Calculated properties

Cr1 Ru1 Ta1 Zr1 (P4mm), in the TaNbCrRu lattice by hybrid DFT (HSE06) → magnetization M 0.21 μB/atom
Ni1 Pd2 Sn1 (Fm-3m), in the Pd2AgSn lattice by AM05 → magnetization M 0.00 μB/atom
In2 Mn1 S2 Se2 (P1) by r2SCAN+rVV10 → magnetization M 0.71 μB/atom
Co2 Ni1 Ru2 (P2/m), (001) biaxial strain, ε∥ = -3%, ε⊥ = 0 by PBEsol+SOC → magnetization M 0.70 μB/atom
Co2HfGa (P4/mmm), +3% biaxial strain in the (001) plane by WC → magnetization M 0.14 μB/atom [lab value: unstrained Co2HfGa (Heusler): saturation moment per atom 0.15 μB]
F6 N1 O2 Ru1 (Cmmm) by HSE06+D3(BJ) → magnetization M 0.30 μB/atom
Br6 In1 Ni1 V1 (P312) by hybrid DFT (HSE06) (remark: not the ground state) → magnetization M 0.45 μB/atom
Bi1 S2 Ti1 (P-6m2) by r2SCAN-L → magnetization M 0.23 μB/atom
F4 Mn1 Rb2 (I4/mmm) by DFT (r2SCAN) (remark: not the ground state) → magnetization M 0.71 μB/atom
Cr1 Fe1 Mn2 Ti2 (C2/m), in the Zr2CrMn2Fe lattice by rVV10 (remark: doubtful) → magnetization M 0.54 μB/atom
C4 Cr1 Hf1 Si2 (P3m1) by hybrid DFT (HSE06) → magnetization M 0.25 μB/atom
Mn3Pt (Pm-3m), +3% biaxial strain in the (110) plane by AM05 → magnetization M 0.46 μB/atom
Cl6 Mo1 Na1 (R-3) by vdW-DF → magnetization M 0.12 μB/atom
Fe2 Mn2 Ni1 (I4mm), +1% strain along [001], no Poisson relaxation by r2SCAN+rVV10 → magnetization M 2.77 μB/atom
H6 Lu1 Os1 (R-3m) by r2SCAN+SOC → magnetization M 0.10 μB/atom
Ag2 Fe1 S4 Si1 (Fmm2) by rev-vdW-DF2 → magnetization M 0.00 μB/atom